Computed values

| formula | space group | system | method | calculated widest band gap in the vicinity of the Fermi level [eV] | calculated HOMO-LUMO energy gap ΔE<sub>HL</sub> [eV] |
|---|---|---|---|---|---|
| SnGe<sub>2</sub>Si<sub>5</sub> | P-42m, tetragonal | neutral Sn interstitial (Sn<sub>i</sub>), 32-atom supercell | r2SCAN meta-GGA | 0.305 | 0.000 |